First-principles data

* KHS3 in P21, no. 4: r2SCAN meta-GGA effective hole mass along a direction tilted 4° from the normal to the b–c plane 0.77 m_0, hole effective mass along b 3.7 m_0, hole band mass in a direction inclined at 4° to [001] 7.9 m_0